Task: estimate the r²SCAN+rVV10 result for the (1 1 2) facet of LaAsTe (Pnma).
Answer: surface energy γ 0.85 J m-2

Q: What does r²SCAN give for the (1 1 0) facet of PbPtTe (P213)?
A: The surface energy γ is 0.61 J m-2.

Q: What does r²SCAN give for the (1 0 3) facet of Zn2GeS4 (I-4) (remark: may be polar)?
A: The surface energy γ is 0.64 J m-2.

Q: What does r²SCAN+rVV10 give for the (10-17) facet of InSnTe2 (R-3m)?
A: The surface energy γ is 0.38 J m-2.

Q: What does r²SCAN give for the (1 0 1) facet of Cr8Re (I4/mmm)?
A: The surface energy γ is 2.80 J m-2.

Task: estimate the r²SCAN result for the (0 0 1) facet of In2GaP3 (I-4m2).
Answer: surface energy γ 0.97 J m-2

Task: estimate the r²SCAN+rVV10 result for the (1 1 2) facet of Pt4Si (P4/nmm).
Answer: surface energy γ 2.06 J m-2

Task: estimate the r²SCAN+rVV10 result for the (0 1 1) facet of CuAsTe (Pnma).
Answer: surface energy γ 0.50 J m-2

Q: What does r²SCAN give for the (1 1 1) facet of ZrOSe (P213)?
A: The surface energy γ is 0.72 J m-2.

Q: What does r²SCAN give for the (211) surface of Sc4Ge3 (I-43d)?
A: The surface energy γ is 1.50 J m-2.

Q: What does r²SCAN give for the (1 0 0) facet of Sc2Zr2Co2In5 (Pbam)?
A: The surface energy γ is 0.82 J m-2.

Task: estimate the r²SCAN result for the (0001) facet of Li3BiS3 (P-31m).
Answer: surface energy γ 0.24 J m-2